## amorphous oxide with a metal composition of In:Ga:Zn = 1:1:2, hydroxyl's O at an O vacancy holding two H (charge +2)
r2SCAN ΔSCF results
remark: a learned potential made the glass; some sites include a lasting rearrangement of the glass
dispersion (1 s.d.) of oxygen 1s core-level shifts among 5 sites: 0.30 eV

## a-Al2O3 functionalized with OH at 7.2 groups/nm², Cl atom (bonded to Mo; accepting 2 H bonds from O; one of 4 alike) of intact adsorbed MoOCl4, coverage 0.90 per nm²
PBEsol ΔSCF on r2SCAN+rVV10 geometries results
remark: its lab check passed, but had no case like this; one small patch, and a learned potential made the glass; the surface is metastable, as it has a lower form; less sure, as electrons probably drifted into a level that the hole pulls down
Cl 2p3/2 XPS binding energy referred to the vacuum level of the surface before adsorption and calibrated to a single measured peak: 204.12 eV

## amorphous HfO2 with 6.7 OH per 100 Å² of surface, reaction [C4H9S]* + HfCp2Cl2 → Cl* + [C4H9S]Hf(C5H5)2Cl (HfCp2Cl2 = dichlorobis(cyclopentadienyl)hafnium) at a full inhibitor layer of butanethiol (bound by BuSH + OH* → C4H9S* + H2O; 3.3 per nm²), 1.19 nm² cell
r2SCAN+rVV10 results
remark: an unconfirmed saddle; one patch of a glass that a learned potential made
QTAIM charge of the reacting S atom at the transition state: -0.69 e
QTAIM charge of the reacting Cl atom at the transition state: -0.71 e

## InGaZnO4 in the amorphous state, Zn atom (bonded to 4 O; 1.80 Å from the defect) at an O vacancy (charge +2; the missing O was bonded to 2 Ga and 1 Zn; nearest metals Zn at 1.8 Å, Ga at 2.2 Å, Ga at 2.3 Å, Zn at 2.9 Å and Zn at 3.4 Å)
HSE06 on r2SCAN geometries results
remark: such values missed their lab check; a learned potential made the glass
nuclear quadrupole coupling constant C_Q of ⁶⁷Zn: -17.7 MHz

## β-silicon nitride, Si-H pair (Si_{N}–H_{i}), in its lowest form at each charge
r²SCAN results
remark: the pair may not be bound; not checked against measurements
relaxation volume for q = -2, EF at the VBM: 12.7 Å^3
defect relaxation volume in charge state -2 at EF = E_CBM: 8.1 Å^3
strain derivative of the defect formation energy, dE_f/dε, for biaxial tension in the (001) plane, q = -2, EF at the VBM: -203 meV/%
strain sensitivity of the defect formation energy under [100] uniaxial tensile stress, signed minimum over orientations (q = -2, Fermi level at VBM): -222 meV/%
upper limit over orientations of the formation energy vs. tensile strain slope, uniaxial stress along [100], charge -2, Fermi energy at the valence band edge: 150 meV/%

## the gas-phase ion-pair formation e⁻ + nBuNH2 → CH3CH2CH2CHNH2⁺ + H⁻ + e⁻, parent molecule: butylamine
B2GP-PLYP-D3(BJ)//ωB97X-D3(BJ) results
remark: not checked against measurements
reaction threshold energy from thermochemistry at 0 K: 8.75 eV

## SiH3 on (110)-oriented tetragonal MoSi2 with a mixed Mo/Si terminating layer
rev-vdW-DF2 results
net Bader charge of the adsorbate: -0.20 e
ΔWF on adsorption, 1.25 nm² per adsorbate: 0.05 eV
highest harmonic wavenumber of the adsorbate: 2117 cm^-1

## zinc-blende SiGe in F-43m, interstitial W, an ordered alloy, net spin 1 μB at charge +1 and 0 μB at charge 0
r²SCAN results
remark: from an extrapolated curve; such barriers missed their lab check, and real ones can be far lower
Marcus barrier for electron capture in charge state +1: 1.17 eV
classical barrier to hole trapping by the defect in charge state 0, from configuration-coordinate curves: 0.00 eV
Marcus activation energy for hole capture by the defect in charge state 0: 0.00 eV

## amorphous indium zinc oxide with an atomic In:Zn ratio of 2:1, O atom (bonded to 4 In at 2.13 to 2.27 Å), defect-free, quenched sample 1
LAK on r2SCAN geometries results
remark: such values missed their lab check; a learned potential made the glass; the sign means little, as η is near 1
NQCC C_Q for ¹⁷O: -3.31 MHz

## the gas-phase dissociative ionization e⁻ + Mo(NH3) → Mo⁺ + NH3 + 2 e⁻
ωB97M-V//ωB97X-D3(BJ) results
remark: not checked against measurements; a ground state's spin is unsure
reaction threshold energy from thermochemistry at 0 K: 7.12 eV

## reaction Ru(dmpd)2(g) + 3/2 (CH3)3CNH2(g) → Ru(s) + 37/4 C2H4(g) + 3/2 HCN(g), dmpd: 2,4-dimethylpentadienyl
CCSD(T) with measured sublimation enthalpies results
heat of reaction at 298 K (ΔH): 7.47 eV

## amorphous Ta2O5 with 4.7 OH per 100 Å² of surface, reaction [C2H5O]* + MoO2Cl2 → Cl* + [C2H5O]MoO2Cl at a full inhibitor layer of ethanol (bound by EtOH + OH* → C2H5O* + H2O; 4.7 per nm²), less one molecule per cell,, 1.27 nm² cell, gas at 10 Pa
transition-state theory on ωB97M-V//r2SCAN+rVV10 results
remark: not checked against measurements; no saddle was found; one patch of a glass that a learned potential made; the products lie above the transition state; the slab has a lower form; with estimated vibrations
log10 of the reactive sticking coefficient at 400 °C: -0.5